Simulation summary

At the r2SCAN ΔSCF on r2SCAN+rVV10 geometries level, a surface Co atom (bonded to H and 7 Si, and to C of the adsorbate; 0.4 Å below the adsorbate-free surface's top heavy atom) beside intact adsorbed NiCp2 on adsorbate-free CoSi$_2$(111) cut to expose an intact Si-Co-Si sandwich layer (at a coverage of 0.91/nm²) (remark: its lab check passed, but had no case like this; partly dissociated, with a bond stretched by over 18%) shows a core-level Co 2p3/2 binding-energy shift (relative to the substrate's own line) of -0.09 eV, an initial-state part of the Co 2p3/2 shift (relative to the substrate's own line) of 0.06 eV and a final-state (screening) part of the Co 2p3/2 shift (relative to the substrate's own line) of -0.15 eV.
According to RPBE ΔSCF on r2SCAN+rVV10 geometries, a surface Co atom (bonded to 9 Co, and to Ti of the adsorbate; level with the adsorbate-free surface's top heavy atom; one of 2 alike) beside the adsorbed product of the step Ti(NMe2)4 → Ti(NMe2)3* + NMe2* on pristine cobalt (0001) substrate (at a coverage of 1.19/nm²) (remark: its lab check passed, but had no case like this; the product may have lower forms; about the mean of a spin-split line) has a core-level Co 2p3/2 binding-energy shift (relative to the substrate's own line) of -0.06 eV.
At the r2SCAN ΔSCF on r2SCAN+rVV10 geometries level, a Co atom (bonded to 3 C and N, and to 3 Cu of the surface) of intact adsorbed Co(CO)3(NO) on pristine copper (111) substrate (at a coverage of 1.14/nm²) (remark: not checked against measurements; less sure for a transition metal in a compound) shows a core-level Co 2p3/2 binding-energy shift (relative to Co bonded to N and 3 C in gaseous Co(CO)3(NO), after adding the adsorbate-free surface's work function) of -3.31 eV, an initial-state part of the Co 2p3/2 shift (relative to Co bonded to N and 3 C in gaseous Co(CO)3(NO), after adding the adsorbate-free surface's work function) of -0.49 eV and a final-state (screening) part of the Co 2p3/2 shift (relative to Co bonded to N and 3 C in gaseous Co(CO)3(NO), after adding the adsorbate-free surface's work function) of -2.82 eV.
At the PBEsol ΔSCF on r2SCAN+rVV10 geometries level, a Co atom (in C5H5Co; bonded to 5 C, and to 3 Pt of the surface) of the adsorbed product of the step Co(C5H5)(CO)* → Co(C5H5)* + CO* (earlier: CoCp(CO)2 dissociates at its bond to CO) on pristine platinum (111) substrate (at a coverage of 0.94/nm²) (remark: not checked against measurements; the program warned about the relaxation's electronic state; the product may have lower forms; less sure for a transition metal in a compound) shows a core-level Co 2p3/2 binding-energy shift (relative to Co bonded to 7 C in gaseous CoCp(CO)2, after adding the adsorbate-free surface's work function) of -2.19 eV.